Calculated properties

Q: What does r2SCAN give for N on O's site in wurtzite BeO (space group P63mc) (remark: the spin is unsure)?
A: The number of unpaired electrons (q = +4) is 1, the number of unpaired electrons (q = +3) is 2, the number of unpaired electrons (q = +2) is 1, the number of unpaired electrons (q = +1) is 2, the number of unpaired electrons (q = 0) is 1 and the number of unpaired electrons (q = -1) is 0.0.

Q: What does r2SCAN give for an interstitial Fe atom (Fe_i) in β-molybdenum disilicide (space group No. 180) (remark: a lower state may be missing)?
A: The number of unpaired electrons (q = -1) is 1, the number of unpaired electrons (q = -2) is 0.0 and the on-site magnetic moment of Fe in the -1 charge state, integrated over the PAW sphere is 0.70 Bohr magnetons.

Q: What does r2SCAN give for K on Si's site in beta-Si3N4 (space group P63/m)?
A: The number of unpaired electrons (q = -2) is 1 and the number of unpaired electrons (q = -3) is 0.0.

Task: estimate the r2SCAN result for substitutional Rh on the Zn site (RhZn) in wurtzite zinc oxide (space group No. 186) (remark: the spin is unsure).
Answer: number of unpaired electrons (q = +3) 0.0, number of unpaired electrons (q = +2) 1, number of unpaired electrons (q = 0) 3, on-site magnetic moment of Rh in the +2 charge state, integrated over the PAW sphere 0.64 Bohr magnetons and on-site magnetic moment of Rh in the 0 charge state, integrated over the PAW sphere 2.25 Bohr magnetons

Task: estimate the r2SCAN result for Nb on Al's site in α-Al2O3 (space group R-3c) (remark: the spin is unsure).
Answer: number of unpaired electrons (q = +2) 0.0, number of unpaired electrons (q = +1) 1, number of unpaired electrons (q = 0) 2, number of unpaired electrons (q = -1) 3, on-site magnetic moment of Nb in the +1 charge state, integrated over the PAW sphere 0.78 Bohr magnetons and on-site magnetic moment of Nb in the 0 charge state, integrated over the PAW sphere 1.52 Bohr magnetons

Task: estimate the r2SCAN result for substitutional Mg on the Y site (MgY) in YAG garnet.
Answer: number of unpaired electrons (q = +1) 0.0, number of unpaired electrons (q = 0) 1 and number of unpaired electrons (q = -1) 0.0

Q: What does r2SCAN give for an interstitial C atom (C_i) in hafnium oxide (space group No. 29) (remark: the spin is unsure; a lower state may be missing)?
A: The number of unpaired electrons (q = +4) is 0.0, the number of unpaired electrons (q = +2) is 0.0, the number of unpaired electrons (q = +1) is 1, the number of unpaired electrons (q = 0) is 0.0, the number of unpaired electrons (q = -1) is 1 and the number of unpaired electrons (q = -2) is 0.0.

Task: estimate the r2SCAN result for an interstitial Cl atom (Cl_i) in monoclinic zirconia (space group No. 14) (remark: the spin is unsure; a lower state may be missing).
Answer: number of unpaired electrons (q = +3) 0.0, number of unpaired electrons (q = +1) 0.0, number of unpaired electrons (q = 0) 1, number of unpaired electrons (q = -1) 0.0 and on-site magnetic moment of Cl in the 0 charge state, integrated over the PAW sphere 0.17 Bohr magnetons

Q: What does r2SCAN give for As on Ge's site in GeSi3 (space group P-4m2) (an ordered alloy)?
A: The number of unpaired electrons (q = +1) is 0.0, the number of unpaired electrons (q = 0) is 1 and the on-site magnetic moment of As in the 0 charge state, integrated over the PAW sphere is 0.02 Bohr magnetons.

Task: estimate the r2SCAN result for Ni on C's site in 3C-SiC (space group F-43m).
Answer: number of unpaired electrons (q = +2) 0.0, number of unpaired electrons (q = +1) 1 and number of unpaired electrons (q = 0) 0.0

Q: What does r²SCAN+rVV10 give for substitutional Ti on the Zn site (TiZn) in cubic zinc telluride (remark: the spin is unsure)?
A: The number of unpaired electrons (q = +2) is 0.0, the number of unpaired electrons (q = +1) is 1, the number of unpaired electrons (q = 0) is 2, the number of unpaired electrons (q = -1) is 3, the on-site magnetic moment of Ti in the +1 charge state, integrated over the PAW sphere is 0.96 Bohr magnetons and the on-site magnetic moment of Ti in the 0 charge state, integrated over the PAW sphere is 1.59 Bohr magnetons.

Q: What does r2SCAN give for C on S's site in zinc-blende CdS (space group F-43m) (remark: the spin is unsure)?
A: The number of unpaired electrons (q = 0) is 2, the number of unpaired electrons (q = -1) is 1, the number of unpaired electrons (q = -2) is 0.0, the on-site magnetic moment of C in the 0 charge state, integrated over the PAW sphere is 0.67 Bohr magnetons and the on-site magnetic moment of C in the -1 charge state, integrated over the PAW sphere is 0.34 Bohr magnetons.

Task: estimate the r2SCAN result for Rh on Si's site in zinc-blende GeSi (space group F-43m) (remark: the spin is unsure).
Answer: number of unpaired electrons (q = +1) 0.0, number of unpaired electrons (q = 0) 1, number of unpaired electrons (q = -1) 0.0 and on-site magnetic moment of Rh in the 0 charge state, integrated over the PAW sphere 0.30 Bohr magnetons

Q: What does r2SCAN give for As on O's site in alpha-Ga2O3 (space group R-3c)?
A: The number of unpaired electrons (q = +5) is 0.0, the number of unpaired electrons (q = +4) is 1, the number of unpaired electrons (q = +3) is 0.0, the number of unpaired electrons (q = +1) is 0.0, the number of unpaired electrons (q = -1) is 0.0 and the on-site magnetic moment of As in the +4 charge state, integrated over the PAW sphere is 0.35 Bohr magnetons.

Q: What does r²SCAN+rVV10 give for substitutional K on the W site (KW) in tungstenite (tungsten disulfide) (space group No. 194) (remark: the spin is unsure)?
A: The number of unpaired electrons (q = 0) is 1 and the on-site magnetic moment of K in the 0 charge state, integrated over the PAW sphere is 0.01 Bohr magnetons.

Task: estimate the r²SCAN+rVV10 result for an interstitial Mo atom (Mo_i) in ordered In0.75Al0.25As (space group No. 215) (atomically ordered alloy) (remark: the spin is unsure; a lower state may be missing).
Answer: number of unpaired electrons (q = +3) 3, number of unpaired electrons (q = +2) 2, on-site magnetic moment of Mo in the +3 charge state, integrated over the PAW sphere 2.40 Bohr magnetons and on-site magnetic moment of Mo in the +2 charge state, integrated over the PAW sphere 1.58 Bohr magnetons

Task: estimate the r2SCAN result for substitutional Mo on the La site (MoLa) in A-lanthanum oxide (remark: the spin is unsure).
Answer: number of unpaired electrons (q = +3) 0.0, number of unpaired electrons (q = +2) 1, number of unpaired electrons (q = +1) 2, number of unpaired electrons (q = -1) 4, number of unpaired electrons (q = -2) 3 and number of unpaired electrons (q = -3) 2

Q: What does r2SCAN give for substitutional P on the Ga site (PGa) in CuAu-I Ga0.5Al0.5As (atomically ordered alloy)?
A: The number of unpaired electrons (q = +2) is 0.0, the number of unpaired electrons (q = +1) is 1, the number of unpaired electrons (q = 0) is 0.0, the number of unpaired electrons (q = -1) is 1, the on-site magnetic moment of P in the +1 charge state, integrated over the PAW sphere is 0.10 Bohr magnetons and the on-site magnetic moment of P in the -1 charge state, integrated over the PAW sphere is 0.19 Bohr magnetons.

Task: estimate the r2SCAN result for an interstitial Ru atom (Ru_i) in diamond-cubic germanium (remark: the spin is unsure; a lower state may be missing).
Answer: number of unpaired electrons (q = -1) 1 and on-site magnetic moment of Ru in the -1 charge state, integrated over the PAW sphere 0.49 Bohr magnetons

Q: What does r²SCAN+rVV10 give for substitutional Br on the Se site (BrSe) in 2H-molybdenum diselenide (remark: the spin is unsure)?
A: The number of unpaired electrons (q = +1) is 0.0, the number of unpaired electrons (q = 0) is 1, the number of unpaired electrons (q = -1) is 2, the on-site magnetic moment of Br in the 0 charge state, integrated over the PAW sphere is 0.04 Bohr magnetons and the on-site magnetic moment of Br in the -1 charge state, integrated over the PAW sphere is 0.07 Bohr magnetons.

Q: What does r2SCAN give for substitutional P on the O site (PO) in rutile germanium dioxide?
A: The number of unpaired electrons (q = +5) is 0.0, the number of unpaired electrons (q = +3) is 0.0, the number of unpaired electrons (q = 0) is 1, the number of unpaired electrons (q = -1) is 0.0 and the on-site magnetic moment of P in the 0 charge state, integrated over the PAW sphere is 0.42 Bohr magnetons.

Task: estimate the r2SCAN result for La on Ga's site in GaAl7N8 (space group Cm) (an ordered alloy).
Answer: number of unpaired electrons (q = +1) 1 and number of unpaired electrons (q = 0) 0.0

Q: What does r2SCAN give for Mg at a substitutional site (MgC) in carbon (space group No. 227) (remark: the spin is unsure)?
A: The number of unpaired electrons (q = 0) is 2, the number of unpaired electrons (q = -1) is 1, the number of unpaired electrons (q = -2) is 0.0, the on-site magnetic moment of Mg in the 0 charge state, integrated over the PAW sphere is 0.13 Bohr magnetons and the on-site magnetic moment of Mg in the -1 charge state, integrated over the PAW sphere is 0.06 Bohr magnetons.

Task: estimate the r2SCAN result for Au on Si's site in diamond cubic Si (space group Fd-3m) (remark: the spin is unsure).
Answer: number of unpaired electrons (q = +1) 0.0, number of unpaired electrons (q = 0) 1, number of unpaired electrons (q = -1) 0.0 and on-site magnetic moment of Au in the 0 charge state, integrated over the PAW sphere 0.14 Bohr magnetons